Simulation summary

r2SCAN gives clinoenstatite-type MgGeO3(110) a surface energy of 1.02 J/m². r2SCAN gives the (310) surface of Pd3Bi2As in Cmc21 a surface energy of 0.67 J/m². r2SCAN gives La2Pd2O7(211) in Fd-3m a surface energy of 1.35 J/m². r2SCAN gives La3Ni3Si7(102) in Amm2 (spin-paired calculation) a surface energy of 1.37 J/m². r2SCAN predicts that Bi8In3Nb4MoO28(011) in P1 has a surface energy of 0.75 J/m². r²SCAN+rVV10 gives the (113) surface of Nd2CdSb4 in P-4m2 a surface energy of 0.87 J/m². PBEsol gives Hf3Cu4Si2(21-31) in P-62m a surface energy of 2.32 J/m². r2SCAN gives the (0001) surface of CaCu5-type YCu5 in P6/mmm a surface energy of 1.57 J/m². r2SCAN predicts that the (111) surface of Zr5Ga3 in I4/mcm has a surface energy of 1.82 J/m². r2SCAN gives Ba2Mg3F10(11-1) in C2/m a surface energy of 0.73 J/m². LDA predicts that WMo3(311) in Fm-3m has a surface energy of 3.69 J/m². r²SCAN+rVV10 gives P4O8(130) in C2/c a surface energy of 0.20 J/m². r2SCAN predicts that the (106) surface of Y2NiAlGe5 in Amm2 (no spin) has a surface energy of 1.18 J/m². r2SCAN predicts that Ag3PS4(010) in Pmn21 has a surface energy of 0.18 J/m². r2SCAN predicts that the (111) surface of CeNi2As2 in P4/nmm has a surface energy of 1.14 J/m². r2SCAN gives Ti2In4N(0001) in P-3m1 a surface energy of 0.17 J/m². r2SCAN gives the (100) surface of BaO3 in Aea2 a surface energy of 0.44 J/m². r2SCAN gives the (111) surface of Ti3SbH in Pm-3m a surface energy of 1.37 J/m². r2SCAN predicts that La2MgNi9(10-14) in R3m has a surface energy of 1.63 J/m². r2SCAN gives ScZr4N4(101) in C2/m a surface energy of 1.58 J/m². r2SCAN gives Sc2Pd2In(212) in P42/mnm a surface energy of 1.29 J/m². r2SCAN gives LiPt7(211) in Fm-3m a surface energy of 1.94 J/m². r2SCAN gives Ti2W(20-21) in P-3m1 a surface energy of 2.35 J/m². r2SCAN predicts that PbMg8Hg3Se12(110) in P1 has a surface energy of 0.46 J/m². r2SCAN gives Y2Se3(010) in Fddd a surface energy of 0.49 J/m². r2SCAN predicts that Sc2PtSi(111) in Amm2 has a surface energy of 1.27 J/m². r2SCAN gives ZrCuSi(102) in Pnma a surface energy of 2.04 J/m². r²SCAN+rVV10 predicts that Y3C2(0001) in P-3m1 has a surface energy of 0.67 J/m². r2SCAN predicts that LiSmW2O8(100) in I-4 has a surface energy of 0.89 J/m². r²SCAN+U gives Cu3Co3Te2O12(211) in I213 (remark: may be polar) a surface energy of 1.26 J/m². r²SCAN+rVV10 gives La2EuO3(10-12) in P-3m1 a surface energy of 1.00 J/m². r2SCAN predicts that TaW3B4(111) in Pmm2 has a surface energy of 2.57 J/m².